DFT results

[r2SCAN meta-GGA] rhombohedral CaSb2ZrO6 [No. 146] (remark: doubtful): ΔE_f = -2.42 eV atom⁻¹
[B1WC] tetragonal magnesium sulphate [No. 82], -0.5% [001] uniaxial strain: theoretical min. direct gap = 7.446 eV, strain energy E_s = 0.026 meV/atom, σ_uniaxial (tensile > 0) = -0.096 GPa
[PET-MAD-S 1.6 (machine-learned potential)] rhombohedral NaLaSe2 [No. 166]: average volume per atom = 28.2 Å³/atom
[DFT (PBEsol)] monoclinic ZnGa2Se3S [No. 8]: bulk modulus K = 46 GPa
[r2SCAN meta-GGA] tetragonal CoRu3Pd4Si4 [No. 121]: density ρ = 8.819 g/cm3, nearest-neighbor distance averaged over all atoms = 2.361 angstrom, unit-cell parameter a = 5.234 angstrom, unit cell dimension c = 12.38 angstrom, avg. distance from Co to its 8 NNs = 2.497 angstrom, avg. distance from Ru to its 8 NNs = 2.509 angstrom
[r2SCANh] orthorhombic Hg4ZnS4Te [No. 44]: average volume per atom = 26.1 Å³/atom
[DFT-LDA] hexagonal Mg2PtAl [No. 194]: density of electronic states g(E) within roughly 0.2 eV on either side of the Fermi level = 0.288 states/eV per atom
[MS1] Pt2Cu3 [R-3m] (remark: doubtful: it includes the strain energy of another functional's geometry): ΔE_f = -0.14 eV atom⁻¹
[DFT-LDA] Ru3Al2Si [P4/mmm], on the lattice of Co3Al2Si: density of electronic states g(E) within roughly 0.2 eV on either side of the Fermi level = 0.474 states/eV per atom
[BEEF-vdW] trigonal LiIrTe2 [No. 164] (remark: doubtful: the gap is so narrow that the bands may be crossed or inverted): theoretical electronic band gap = 0.06 eV
[DFT (PBEsol)] trigonal BaFeRuO6 [No. 149] (remark: doubtful): Poisson's ratio (Voigt–Reuss–Hill average) = 0.330, polycrystalline longitudinal elastic wave velocity v_l = 5.454 km/s, transverse acoustic velocity v_T in polycrystalline form = 2.750 km/s, Debye temperature from elastic constants = 382.9 K
[DFT (PBEsol)] triclinic MgGaAlSe3Te [No. 1] (remark: doubtful): hole conductivity effective mass (directional harmonic mean) = 0.418 m₀
[SevenNet-0 (machine-learned potential)] CdGa2O4 [P-42m], +1.2% biaxial strain in the (001) plane: average volume per atom = 14.8 Å³/atom
[r2SCAN0] LuInS2 [R3m], on the lattice of LuInSe2: theoretical electronic band gap = 2.63 eV
[SevenNet-0 (machine-learned potential)] monoclinic CuCd2InSe4 [No. 8], (010) plane strained biaxially by +1%: strain energy E_s = 1.054 meV/atom, mean in-plane stress σ_∥ (positive = tensile) = 0.615 GPa
[PET-OMat-S (machine-learned potential)] orthorhombic MgCa2Pt2 [No. 71]: ΔE_f = -0.88 eV atom⁻¹
[r2SCAN meta-GGA] MgCdZn2TeSe3 [Cm]: unit-cell parameter a = 8.375 angstrom, b-axis lattice constant = 8.428 angstrom, unit cell dimension c = 7.324 angstrom, density ρ = 4.943 g/cm3, nearest-neighbor distance averaged over all atoms = 2.531 angstrom, lattice angle β of the conventional cell = 124.8 deg
[HSE06 hybrid DFT] orthorhombic Nb3N5 [No. 63]: ΔE_f = -0.95 eV atom⁻¹
[PBEsol+D3(BJ)] orthorhombic GaAlB2P4 [No. 38], (001) plane strained biaxially by -3% (remark: without LO-TO splitting): top zone-centre optical mode = 705 1/cm
[r2SCAN meta-GGA] monoclinic GaAl5P5As [No. 8], external pressure of 1 GPa (remark: without LO-TO splitting): top zone-centre optical mode = 454 1/cm
[r2SCAN meta-GGA] SrHfO3 [Cmcm], +3% biaxial strain in the (010) plane: longest Hf–neighbour distance in the first coordination sphere = 2.134 angstrom, relative change in the (010) interplanar spacing = -1.878 %
[r2SCAN meta-GGA] NaLi3Sr2Se4 [Cm]: unit-cell parameter a = 16.41 angstrom, b-axis lattice constant = 4.408 angstrom, unit cell dimension c = 7.651 angstrom, density ρ = 3.628 g/cm3, nearest-neighbor distance averaged over all atoms = 2.744 angstrom, lattice angle β of the conventional cell = 117.8 deg
[HSE06 hybrid DFT] orthorhombic lanthanum tantalate, +2% [010] uniaxial strain: theoretical electronic band gap = 4.97 eV
[HSE06+D3(BJ)] AlGaTe3 [P21/m]: average volume per atom = 29.5 Å³/atom
[WC] cubic Ti2RuRh [No. 225]: density of electronic states g(E) within roughly 0.2 eV on either side of the Fermi level = 0.951 states/eV per atom, average Fermi velocity = 3.178 10⁵ m/s
[HLE16] zinc-blende boron arsenide, external pressure of 12 GPa: average electronic part of the relative permittivity = 8.898, static refractive index n(0) averaged over directions = 2.983, signed birefringence (n_ε − n_ω) = 0.000; vs measured: BAs (zincblende, F-43m) at ambient pressure: refractive index = 3.29 (298 K)
[DFT (PBEsol)] TaGe2 [I4/mcm]: ρ × λ parallel to the c axis = 9.848 10⁻¹⁶ Ω m²
[MS0] orthorhombic NbW2MoSi8 [No. 65]: density of electronic states g(E) within roughly 0.4 eV on either side of the Fermi level = 0.207 states/eV per atom
[HSE06 hybrid DFT] orthorhombic Cs4Au4Se2TeS [No. 44], using the Rb4Au4Se2TeS cell parameters (remark: without LO-TO splitting): top zone-centre optical mode = 332 1/cm
[r2SCAN meta-GGA] Y3C [R-3c], on the lattice of Y3O: density of electronic states g(E) within roughly 0.2 eV on either side of the Fermi level = 1.271 states/eV per atom
[GW (G0W0 from HSE06)] tetragonal Ba2MgS2Cl2 [No. 139]: theoretical min. direct gap = 4.774 eV
[r2SCAN meta-GGA] TaNiCu4 [F-43m] (remark: without LO-TO splitting): top zone-centre optical mode = 413 1/cm